AgCu (No. 194), in the SnCu lattice; SCAN; calculated E_g 0.0 eV
SnPtS2Se2 (P-6m2); r2SCAN+rVV10 (remark: without LO-TO splitting); top zone-centre optical mode 324 1/cm
KSrP (R-3m); r²SCAN; m_e* 0.25 m₀
Zn3TeS2 (No. 24), biaxially strained by +3% in the (001) plane; Stillinger-Weber (force field); volume 22 Å³/atom
Rb2AgCl7 (No. 139); GGA-PBEsol; m_e* 0.36 m₀
AlGa3N4 (Pm-3m); GGA-PBEsol; orientation-averaged phonon thermal conductivity at room temperature 16.13 W/m-K; mean phonon thermal conductivity κ_ph at room temperature, excluding phonon-isotope scattering 16.20 W/m-K
MgBiSe2Br (No. 12); r²SCAN; formation enthalpy -1.1 eV per atom
Li2TlAsI6 (R-3), +2% uniaxial strain along [0001]; GW (G₀W₀@PBE); calculated E_g 3.0 eV
YRu2P2 (I4/mmm), +2.25% shear strain between [100] and [001]; PET-OMat-S (machine-learned potential); lowest optical phonon frequency at Γ (imaginary shown as negative) 114.9 1/cm
beta-niobium monohydride; vdW-DF3-opt2; density of states within about 0.2 eV of the Fermi energy 0.285 states/eV per atom; mean magnitude of the group velocity on the Fermi surface 6.314 10⁵ m/s
TiIrRhIn (I-4m2); optB88-vdW; volume 16 Å³/atom
SnHfSi2O8 (Cmmm); PET-OMat-S (machine-learned potential); volume 10 Å³/atom